{"compound": "(101)-oriented alpha-cristobalite SiO2 with a silanol number of 4.9 OH/nm2 (all single silanols)", "system": "reaction Mg-O-H* + LaCp3 → Mg-O-La(C5H5)2* + CpH (next cycle's ligand exchange; following O-H* + MgCp2 → O-Mg(C5H5)* + CpH and then O-Mg(C5H5)* + H2O → O-Mg(OH)* + CpH; the grafted Mg is bonded to two O and one OH of the surface), 1.63 nm² cell", "method": "r2SCAN+rVV10", "remark": "the reference surface relaxed to a lower form; the starting fragment isn't quite the equation's", "highest occupied orbital energy E_HOMO of the unreacted slab (vacuum level at zero) [eV]": -7.01, "lowest unoccupied orbital energy of the unreacted slab on the vacuum scale [eV]": -1.28, "outward dipole moment of the cell at the transition state relative to the unreacted surface [e Å]": -0.06}